Formula & Space group & System & Theory & Remark & Result \\
\hline
cubic KBr(100)/cubic GaN(110) heterojunction & - & - & r2SCAN+rVV10 with HSE06 band edges & - & VBO (KBr − GaN) -1.53 eV; CBO (KBr − GaN) 0.983 eV \\
Ge2O7Si2 & #15 & gap: HSE06 & the Bethe-Salpeter equation (on r2SCAN's bands) & - & Bethe-Salpeter binding energy Eb of the first singlet exciton 1.056 eV; energy of the first bright exciton relative to the lowest singlet exciton 0.000 meV; splitting between the lowest singlet and the first non-dark singlet 0.000 meV; total oscillator strength per unit volume of the lowest-energy bright exciton 3.70 per nm³; oscillator strength of the first bright exciton along its strongest polarization direction 11.1 per nm³; singlet–triplet energy gap ΔEST 1192.7 meV \\
cubic KMgF3(100) on top of cubic AlP(110), fit 2 & - & - & r2SCAN+rVV10 & - & interfacial work of separation 0.665 J m⁻²; d_min (film–substrate) 1.77 angstrom; interface dipole potential -2.20 eV \\
P42/nmc HgI2(001) on F-43m CdTe(110) & - & - & r2SCAN+rVV10 with HSE06 band edges & - & VBO (HgI2 − CdTe) -0.923 eV; CBO (HgI2 − CdTe) -0.445 eV \\
Fm-3m Co2FeAl(110) on Pnma LaInO3(100) & - & - & r2SCAN+rVV10 with HSE06 band edges & this method failed a lab check: a barrier's change between two metals on one substrate & Schottky barrier height for electrons 1.16 eV; Schottky barrier height for holes 3.19 eV \\
B1 LiF(100)/tetragonal Cs2HgO2(001) heterojunction, fit 2 & - & - & r2SCAN+rVV10 with HSE06 band edges & - & VBO (LiF − Cs2HgO2) -5.35 eV; CBO (LiF − Cs2HgO2) 3.09 eV \\
Mo0.5W0.5Se2 on WS2 & - & - & r2SCAN+rVV10 with HSE06 band edges & - & CBO (Mo0.5W0.5Se2 − WS2) 0.114 eV \\
Fm-3m NaF(100) on I4/mmm OsAl2(001), fit 2 & - & - & r2SCAN+rVV10 & - & interfacial work of separation 0.351 J m⁻²; d_min (film–substrate) 1.93 angstrom; interface dipole potential -2.50 eV \\